RhPtCu6 (space group P-6m2) | GGA-PBE | DOS near EF (about ±0.2 eV) 0.575 states/eV per atom